crystal, space group, case, functional, remark, result
interstitially incorporated Na in amorphous HfSiO4, -, "charge +1, mean over cells", r2SCAN+rVV10 on r2SCAN geometries, not checked against measurements; a learned potential made the glass; a lower path may be missing, barrier to migrate 10 Å from its lowest site 1.55 eV
non-crystalline SiO2 bearing 4.1 surface OH groups per nm², -, "reaction O-H* + O-SnI3* → (O)2SnI2* + HI (later ligand exchange; following O-H* + SnI4 → O-SnI3* + HI; the grafted Sn is bonded to one O of the surface), 1.45 nm² cell", r2SCAN+rVV10, one patch of a glass that a learned potential made, "theoretical gap of the thin slab with its surface states (before the step) 3.04 eV; theoretical gap of the thin slab with its surface states (after the step, with any gaseous product gone) 3.38 eV"
AlTiN2, "I4_1/amd, No. 141", "Bi substitutional on N, an ordered alloy", r²SCAN, not checked against measurements, solution energy (against bulk Bi and N2) 14.96 eV
dissociation of adsorbed CH3CH2I into adsorbed C2H5 and I on the Ru(0001) surface precovered with 1.9 MeCp ligands per nm², -, 1.59 nm² cell, optB88-vdW//rev-vdW-DF2, the same calculation in rev-vdW-DF2 missed its lab check on clean surfaces' barriers; any barrier to entering the layer is left out; further bonds break past the saddle, energy of the transition state relative to the gas-phase reactant -1.12 eV
(2×1)-reconstructed silicon (100) surface with one chlorine atom bonded to each dimer atom, -, "one impact of a neutral 50 eV Kr atom, incident along the normal, on a line that passes 1.91 Å from Si 1.2 Å below the top and 0.14 Å from Si 2.5 Å below the top, slab at 0 K, depths below the host's highest atom, negative above it", r2SCAN molecular dynamics, "one trajectory, not a mean", gain in potential energy (at 38 fs) 1.65 eV; gain in potential energy (at 44.3 fs) 3.82 eV; gain in potential energy (at 58.2 fs) 17.97 eV; gain in potential energy (at 117 fs) 21.05 eV; gain in potential energy (at 316.2 fs) 17.74 eV; gain in potential energy (at 583.2 fs) 14.60 eV
Al3Cu2, "P-3m1, No. 164", "freestanding 1.43-nm-thick (11-20)-oriented thin film, 7 atomic layers, 300 K, current along [1-100]", r²SCAN, not checked against measurements, ballistic conductance per width 8.84 G₀/nm; ballistic conductance per cross-sectional area 0.478 ×10¹⁵ S/m²; ratio to the bulk's ballistic conductance per area 0.855; ratio to the bulk's conductivity (at the same constant relaxation time) 0.635
a single Au adatom on Ta(110) under 1.5% of biaxial compression, -, -, r2SCAN+rVV10, not checked against measurements, hopping diffusion barrier in the easiest direction 0.411 eV
hexagonal La2O3, P-3m1, "Hf on La's site next to interstitial O, charge +2, spin 1/2, about C1 symmetry, nucleus: O with 1 O at 2.43 Å and 5 La at 2.65 to 2.77 Å, with the most spin", HSE, -, principal ¹⁷O hyperfine value (smallest in size) 47.3 MHz; principal ¹⁷O hyperfine value (middle in size) 48.3 MHz; principal ¹⁷O hyperfine value (largest in size) -274 MHz; core-polarization part of the isotropic ¹⁷O hyperfine coupling 93.9 MHz